First-principles data

At the PET-MAD-S 1.6 (machine-learned potential) level, P substituting for Se (next to 2 Nb and 1 W) in NbWS3Se (P1) (1 in 4) (remark: doubtful: it includes the strain energy of another functional's geometry) shows a ΔE_sub of 1.27 eV. According to DFT-PBEsol, a C-for-N substitution (next to 4 Ga) in Ga₂AlN₃ (gallium aluminum nitride) (P3m1) (under +4.5% of biaxial strain in the (0001) plane ({111} on the underlying cubic axes), 1 in 12) (remark: doubtful: the moment doesn't fit the electron count, so bands are partly filled on this k-mesh) has a total magnetization of the cell of 0.541 μ_B and a largest single-site spin moment (m_max) of 0.121 μ_B. At the PBE+D3(BJ) level, a sheet of InTe (P63/mmc) (1 layer) shows a conduction band minimum below the vacuum level of 3.86 eV. At the DFT-PBEsol level, the ordered Cd₀.₅Hg₀.₅S₀.₅Te₀.₅(112̄0) surface (R3m) (6.6 Å film) shows a conduction band minimum below the vacuum level of 4.36 eV. At the DFT-r2SCAN level, a neutral N vacancy (next to 6 W) in W2MoN3 (P-6m2) (24-atom cell) shows an electronic density of states near the Fermi level (within about 0.4 eV) of 0.481 states/eV per atom. According to DFT (LDA), the (0001) surface of ilmenite-type MgSnO3 (R-3) (13.9 Å film) has a valence band maximum below the vacuum level of 6.30 eV. According to MACE-MPA-0 (machine-learned potential), a neutral Zr vacancy (next to 1 C and 5 N) in Zr3CN2 (I4/mmm) (30-atom cell, from the pure elements) has a formation energy E_f of 4.21 eV. According to DFT-r2SCAN, Cd3SeTe2 (C2) has a lattice constant a of 7.607 Å, a lattice parameter b of 4.527 Å and a unit-cell edge length c of 10.26 Å.